periclase (magnesium monoxide), Tc replacing Mg, net spin moment: 2 μB for charge +1, 1 μB for charge 0 by DFT-HSE06 (remark: such values missed their lab check) => PL band width W(0 K) for electron capture by the +1 state 0.72 eV
interstitial H near the interface of SiO2 on relaxed Si0.5Ge0.5(001), 0.3 Å into the Si0.5Ge0.5 from interface 1, bonded to 2 Si at charge +1, bonded to 1 Si at charge -1 by HISS (remark: one site in one model; the same calculation in HSE06 missed its lab check) => Fermi level position above the Si0.5Ge0.5 VBM where the stable charge state changes between +1 and -1 0.79 eV
otherwise H-capped (11-20) surface of the 4H polytype of SiC, reaction CH3* + H* → CH2* + H2(g) (elimination from an adsorbed fragment; the group's H leaves with the other site's H) at two bonded surface atoms (Si-CH3 and C-H), simulation cell of area 1.07 nm² by HSE06-D3(BJ)//r²SCAN+rVV10 (remark: its k-points omit Γ, so the gap may be too wide; the path's product lies well above the lowest) => theoretical gap between the highest occupied and lowest unoccupied levels of the reacted thin slab (surface states included, any gaseous product removed) 2.49 eV, vacuum-aligned highest occupied eigenvalue of the slab in the final state without any gas-phase product -5.83 eV, energy of the slab's lowest unoccupied state relative to the vacuum level after reaction and removal of any gas-phase product -3.34 eV
monoclinic hafnium(IV) oxide, complex of an O monovacancy and S replacing O, charge +1, spin 1/2, on the O site with 3 Hf at a mean 2.08 Å and the O site with 3 Hf at a mean 2.08 Å, about C1 symmetry, nucleus: Hf with 6 O at 2.03 to 2.24 Å and 1 S at 3.24 Å, 3.43 Å from the atom with the most spin by PBEsol on HSE06 geometries => atomic spin population (Voronoi partitioning) 0.204 electrons
gas-phase protolysis Ti(CH3)2Cp2 + HCOOH → Ti(HCOO)(CH3)2Cp + CpH by ωB97M-V//ωB97X-D3(BJ) => Eckart tunnelling factor κ at 100 °C for the highest TS 4.8, Eckart tunnelling factor κ at 200 °C for the highest TS 2.4, Eckart tunnelling factor κ at 300 °C for the highest TS 1.8, Eckart tunnelling factor κ at 400 °C for the highest TS 1.5
bare Ta(110), C atom (bonded to 2 C and N, and to Ta of the surface) of intact adsorbed aniline, coverage 0.81 per nm² by RPBE ΔSCF on r²SCAN+rVV10 geometries (remark: its lab check passed, but had no case like this) => C 1s core-level binding energy relative to EF (calibrated against one experimental peak) 285.99 eV
ZnMgO2 (Pmc2_1), Y replacing Mg, ordered alloy, under the most favorable growth conditions for the defect, Δμ_Y = -4.76 eV and Δμ_Mg = -2.66 eV relative to the elemental phases by r²SCAN with HSE06 band edges (remark: the host itself is unstable; the chemical potentials are unsure; not checked against measurements) => energy of formation for net charge +1 with the electron chemical potential at the VBM -2.18 eV, formation energy with the Fermi level at midgap -0.25 eV
AlOF in the amorphous phase, ligand transfer F* + Ga(CH3)3 → CH3* + GaF(CH3)2, which hands CH3 to a top Al atom (originally bonded to 4 F and 2 O), cell area 1.39 nm² by transition-state theory on rev-vdW-DF2//r²SCAN+rVV10 (remark: r2SCAN+rVV10 missed its lab check on barriers; a higher saddle may lie on the way; a lower path may exist; one site of one small amorphous model; the barrier may be largely the molecule's release from another site; the products lie above the transition state; the starting site has a lower form) => log10 of the rate constant (s⁻¹) from the adsorbed state at 150 °C 2.8, log10 of the rate constant (s⁻¹) from the adsorbed state at 250 °C 4.6, log10 of the rate constant (s⁻¹) from the adsorbed state at 350 °C 5.7
F_O in a-InGaZnO4, on a threefold O site with Ga (1.84, 1.88 Å) and Zn (2.03 Å) neighbors in the defect-free host, Fermi energy at the conduction band edge, with respect to ½F2 and ½O2 by DFT-r2SCAN (remark: a learned potential made the glass; not checked against measurements; one site in one model; includes a lasting rearrangement of the glass) => defect formation energy, q = +1 -1.00 eV
gas-phase proton-transfer reaction GeCl4 + (CH3)3CNH2 → GeCl3NHC(CH3)3 + HCl by ωB97M-V//ωB97X-D3(BJ) (remark: this method missed its lab check on activation energies) => ΔH‡(298 K) relative to separated reactants on the singlet surface 40.5 kJ mol⁻¹
Si(100)-(2×1):H with one H per dimer Si atom, one impact of a neutral 50 eV Ar atom, 55° from the surface normal, b = 1.74 Å from H (1.4 Å above the top) and b = 0.54 Å from H (1.4 Å above the top), T_slab = 0 K, depth below the uppermost host atom, negative above by r²SCAN molecular dynamics (remark: one trajectory, not a mean) => slab KE at t = 175.2 fs 11.07 eV, slab KE at t = 215.3 fs 11.53 eV, slab KE at t = 296.2 fs 11.27 eV
Br/Ge(111) at a coverage of one Br on every top-layer Ge atom, etch step (*Ge)3GeBr + HF(g) → (*Ge)2GeBrF + *GeH (HF breaking the Ge-Ge back bond), in-plane cell area of 1.25 nm² by rev-vdW-DF2//r²SCAN+rVV10 (remark: not checked against measurements) => E_ads = E(surface + reactant) − E(surface) − E(reactant) -0.17 eV, reaction energy at the most favourable site found (product relative to separated reactants) 1.16 eV
the aqueous oxidation of the Ge-Si bond of GeH2(SiH3)-SiH3 (a cluster model of SiGe) by Br2, 3 further explicit waters, etchant at 1 mol/L, one-step oxidation by PBE0-D3(BJ)/SMD//B3LYP-D4 (remark: this method missed its lab check) => ΔG(separated reactants → reactant complex) at 25 °C 30.5 kJ mol⁻¹, ΔG‡ relative to separated reactants (Ge-Br and Si-Br forming, Ge-Si and Br-Br breaking, 25 °C) 81.1 kJ mol⁻¹, ΔG of the product complex vs. separated reactants (25 °C) -242.7 kJ mol⁻¹
amorphous SiO2 with 4.1 OH per nm², reaction O-H* + O-InEt2* → (O)2InEt* + C2H6 (later ligand exchange; following O-H* + InEt3 → O-InEt2* + C2H6; the grafted In is bonded to one O and one OH of the surface), 1.45 nm² cell by transition-state theory on rev-vdW-DF2//r²SCAN+rVV10 (remark: r2SCAN+rVV10 missed its lab check on barriers; one patch of a glass that a learned potential made) => log10 of the barrier-crossing rate constant (k in s⁻¹) at 100 °C -3.1, log10 of the barrier-crossing rate constant (k in s⁻¹) at 200 °C 0.3, log10 of the barrier-crossing rate constant (k in s⁻¹) at 300 °C 2.6, log10 of the barrier-crossing rate constant (k in s⁻¹) at 400 °C 4.2
CoSi2(111) without adsorbates, its outer trilayer consisting of one Co plane between two Si planes, C atom (bonded to 3 H and C; one of 3 alike) of intact adsorbed tBuOH, surface coverage 0.91 nm⁻² by RPBE ΔSCF on r²SCAN+rVV10 geometries (remark: not checked against measurements; the hole is probably overscreened in this small cell) => core-level C 1s binding-energy shift (relative to C bonded to 3 H and C in gaseous tBuOH, after adding the adsorbate-free surface's work function) -0.20 eV
amorphous In-Ga-Zn oxide (In:Ga:Zn = 2:2:1), In atom (bonded to 5 O; to 6 O without the defect; 3.27 Å from the defect) at interstitial H (charge +1; as a hydroxyl; nearest metals In at 2.7 Å, Zn at 2.9 Å, In at 3.0 Å, Zn at 3.0 Å and In at 3.0 Å) by HSE06 on r²SCAN geometries (remark: such values missed their lab check, which had only other elements; a learned potential made the glass; includes a lasting rearrangement of the glass) => C_Q(¹¹⁵In) 127 MHz